Computed values

Within DFT-r2SCAN, La21Fe8C12Sb7 (Fm-3m) is found to have an elastic constant C11 of 103 GPa, an elastic constant C12 of 40.0 GPa and an elastic constant C44 of 32.7 GPa.

V2TaSb (#40) was studied in DFT-r2SCAN, where its elastic constant C11 equals 376 GPa, its elastic constant C12 equals 94.3 GPa, its elastic constant C13 equals 91.4 GPa, its elastic constant C22 equals 271 GPa, its elastic constant C23 equals 154 GPa and its elastic constant C33 equals 275 GPa.

Within DFT-r2SCAN, Sc6O (#162) is found to have an elastic constant C11 of 135 GPa, an elastic constant C12 of 51.9 GPa, an elastic constant C13 of 32.3 GPa, an elastic constant C33 of 151 GPa, an elastic constant C44 of 41.9 GPa and an elastic constant C15 of 0.1 GPa.

Ga12FeTb4 (#229) was studied in DFT-r2SCAN, where its elastic constant C11 equals 159 GPa, its elastic constant C12 equals 45.7 GPa and its elastic constant C44 equals 54.9 GPa.

Within DFT-r2SCAN, V2Ba3Li2O7Cl4 (#12) is found to have an elastic constant C44 of 11.7 GPa, an elastic constant C55 of 25.8 GPa, an elastic constant C66 of 26.8 GPa, an elastic constant C15 of 2.8 GPa, an elastic constant C25 of 0.4 GPa and an elastic constant C35 of 1.8 GPa.

In3ZnAu2Ca2 (#8) was studied in DFT-r2SCAN, where its elastic constant C11 equals 108 GPa, its elastic constant C12 equals 42.1 GPa, its elastic constant C13 equals 42.8 GPa, its elastic constant C22 equals 118 GPa, its elastic constant C23 equals 57.3 GPa and its elastic constant C33 equals 92.4 GPa.

Within DFT-r2SCAN, YRhZn (Pnma) is found to have an elastic constant C44 of 49.6 GPa, an elastic constant C55 of 31.4 GPa and an elastic constant C66 of 26.8 GPa.

RuYF6 (#148) was studied in DFT-r2SCAN, where its elastic constant C15 equals -3.8 GPa.

LaPdSi3 (I4mm) was studied in DFT-r2SCAN, where its elastic constant C11 equals 174 GPa, its elastic constant C12 equals 80.0 GPa, its elastic constant C13 equals 78.6 GPa, its elastic constant C33 equals 187 GPa, its elastic constant C44 equals 70.8 GPa and its elastic constant C66 equals 54.5 GPa.

Mn3SnP4O16 (#6) was studied in r2SCAN+U, where its elastic constant C44 equals 28.9 GPa, its elastic constant C55 equals 46.2 GPa, its elastic constant C66 equals 26.6 GPa, its elastic constant C15 equals 1.2 GPa, its elastic constant C25 equals -1.6 GPa and its elastic constant C35 equals 12.1 GPa.

AuNa2P (#63) was studied in DFT-r2SCAN, where its elastic constant C44 equals 31.8 GPa, its elastic constant C55 equals 5.3 GPa and its elastic constant C66 equals 16.2 GPa.

Within DFT-r2SCAN, α-zirconium monosilicide is found to have an elastic constant C11 of 243 GPa, an elastic constant C12 of 110 GPa, an elastic constant C13 of 79.5 GPa, an elastic constant C22 of 257 GPa, an elastic constant C23 of 75.2 GPa and an elastic constant C33 of 312 GPa.

InCu2SeS2 (#9) was studied in DFT-r2SCAN, where its elastic constant C44 equals 17.4 GPa, its elastic constant C55 equals 21.4 GPa, its elastic constant C66 equals 27.6 GPa, its elastic constant C15 equals 11.0 GPa, its elastic constant C25 equals -10.1 GPa and its elastic constant C35 equals 1.4 GPa.

Ir4YLa (#216) was studied in DFT-r2SCAN, where its elastic constant C11 equals 276 GPa, its elastic constant C12 equals 159 GPa and its elastic constant C44 equals 90.4 GPa.

C13H13OP (Pc) was studied in r2SCAN+rVV10, where its elastic constant C46 equals 0.4 GPa.

Within r2SCAN+U, LiCoSO5H (#14) is found to have an elastic constant C11 of 76.8 GPa, an elastic constant C12 of 35.5 GPa, an elastic constant C13 of 42.2 GPa, an elastic constant C22 of 123 GPa, an elastic constant C23 of 54.4 GPa and an elastic constant C33 of 113 GPa.

Co2MnHf (#123) was studied in DFT-r2SCAN, where its elastic constant C11 equals 290 GPa, its elastic constant C12 equals 86.4 GPa, its elastic constant C13 equals 115 GPa, its elastic constant C33 equals 278 GPa, its elastic constant C44 equals 117 GPa and its elastic constant C66 equals 83.0 GPa.

RhLa3O7 (#63) was studied in DFT-r2SCAN, where its elastic constant C11 equals 272 GPa, its elastic constant C12 equals 108 GPa, its elastic constant C13 equals 111 GPa, its elastic constant C22 equals 157 GPa, its elastic constant C23 equals 40.0 GPa and its elastic constant C33 equals 223 GPa.

Within r2SCAN+rVV10, AlHg2CuSe4 (#82) is found to have an elastic constant C16 of -0.4 GPa.

Within DFT-r2SCAN, Sr8AgZn2 (C2/m) is found to have an elastic constant C11 of 23.2 GPa, an elastic constant C12 of 12.1 GPa, an elastic constant C13 of 13.0 GPa, an elastic constant C22 of 27.2 GPa, an elastic constant C23 of 13.1 GPa and an elastic constant C33 of 28.0 GPa.

lanthanum ytterbium oxide perovskite was studied in DFT-r2SCAN, where its elastic constant C11 equals 258 GPa, its elastic constant C12 equals 104 GPa, its elastic constant C13 equals 118 GPa, its elastic constant C22 equals 205 GPa, its elastic constant C23 equals 104 GPa and its elastic constant C33 equals 257 GPa.

Within DFT-r2SCAN, GaRh2 (#62) is found to have an elastic constant C11 of 349 GPa, an elastic constant C12 of 167 GPa, an elastic constant C13 of 145 GPa, an elastic constant C22 of 336 GPa, an elastic constant C23 of 185 GPa and an elastic constant C33 of 354 GPa.

V2MnSe2S2 (#12) was studied in DFT-r2SCAN, where its elastic constant C44 equals 52.4 GPa, its elastic constant C55 equals 45.4 GPa, its elastic constant C66 equals 23.7 GPa, its elastic constant C15 equals -10.9 GPa, its elastic constant C25 equals 1.7 GPa and its elastic constant C35 equals -5.8 GPa.

ZrCuGe (I4/mmm) was studied in DFT-r2SCAN, where its elastic constant C11 equals 239 GPa, its elastic constant C12 equals 110 GPa, its elastic constant C13 equals 72.9 GPa, its elastic constant C33 equals 274 GPa, its elastic constant C44 equals 72.7 GPa and its elastic constant C66 equals 133 GPa.

Within DFT-r2SCAN, Ga3Au4MgLa2 (#115) is found to have an elastic constant C11 of 139 GPa, an elastic constant C12 of 50.7 GPa, an elastic constant C13 of 81.0 GPa, an elastic constant C33 of 120 GPa, an elastic constant C44 of 31.9 GPa and an elastic constant C66 of 20.9 GPa.

PbCuEr (#186) was studied in DFT-r2SCAN, where its elastic constant C11 equals 154 GPa, its elastic constant C12 equals 63.5 GPa, its elastic constant C13 equals 41.2 GPa, its elastic constant C33 equals 127 GPa and its elastic constant C44 equals 62.2 GPa.

Within DFT-r2SCAN, Y3BO3S3 (#2) is found to have an elastic constant C24 of -15.0 GPa, an elastic constant C25 of 8.1 GPa, an elastic constant C26 of 4.2 GPa, an elastic constant C34 of -1.8 GPa, an elastic constant C35 of 7.0 GPa and an elastic constant C36 of -3.9 GPa.

Ba6Bi2AsN (P21/c) was studied in r2SCAN+rVV10, where its elastic constant C46 equals 2.2 GPa.

Pd2V3Ti3 (#25) was studied in DFT-r2SCAN, where its elastic constant C44 equals 63.2 GPa, its elastic constant C55 equals 65.3 GPa and its elastic constant C66 equals 64.6 GPa.

CuSeF (C2/m) was studied in r2SCAN+rVV10, where its elastic constant C46 equals 7.9 GPa.

Within r2SCAN+U, Co3AgBa2F12 (#12) is found to have an elastic constant C11 of 72.4 GPa, an elastic constant C12 of 50.2 GPa, an elastic constant C13 of 26.7 GPa, an elastic constant C22 of 118 GPa, an elastic constant C23 of 31.1 GPa and an elastic constant C33 of 91.0 GPa.

Within DFT-r2SCAN, In7Au4Mg3 (#12) is found to have an elastic constant C44 of 13.3 GPa, an elastic constant C55 of 15.4 GPa, an elastic constant C66 of 13.2 GPa, an elastic constant C15 of -3.0 GPa, an elastic constant C25 of 0.2 GPa and an elastic constant C35 of -7.7 GPa.